Calculated properties

adsorbate-free Pt(111), surface Pt atom (bonded to 9 Pt, and to F of the adsorbate; 0.1 Å above the adsorbate-free surface's top heavy atom; one of 2 alike) beside reacted NF3 (split into FN (on Pt) and 2 × F (on Pt)), adsorbate coverage of 0.94 per nm²
functional: r2SCAN on r2SCAN+rVV10 geometries
remark: other products may be lower
atoms-in-molecules (AIM) charge on Pt in the ground state: 0.31 e
Bader charge of Pt with the core hole (hole charge included): 0.29 e

TaB₂ (tantalum diboride) [P6/mmm], vacancy-mediated migration of Pt, replacing tantalum, with a tantalum-site vacancy as its partner
functional: r2SCAN meta-GGA
QTAIM (Bader) net atomic charge of Pt at the saddle point: -0.66 e
local magnetic moment on Pt in the transition state: 0 μ_B
relaxation volume ΔV_rel at the transition state: 6.9 Å3
closest Pt-B contact in the saddle-point configuration: 2.12 Å
closest Pt-Ta contact in the saddle-point configuration: 2.65 Å